formula	case	functional	remark	result
bare, unpassivated (100) TiN	I atom (bonded to H, and to Ti of the surface) of intact adsorbed HI, adsorption density 0.86 nm⁻²	r2SCAN ΔSCF on r2SCAN+rVV10 geometries	its lab check passed, but had no case like this; at best metastable, as a reacted form is lower	I 3d5/2 core-level binding energy relative to E_F (calibrated against one experimental peak) 621.33 eV
clean (-111)-oriented monoclinic HfO2 surface	I atom (bonded to Hf of the surface; accepting an H bond from O) of reacted HI (split into I (on Hf) and H (on O)), adsorption density 0.76 nm⁻²	HSE06 ΔSCF on r2SCAN+rVV10 geometries	its lab check passed, but had no case like this; other products may be lower	I 3d5/2 core ionization energy (relative to the vacuum level of the surface with no adsorbate, calibrated using one experimental peak) 624.16 eV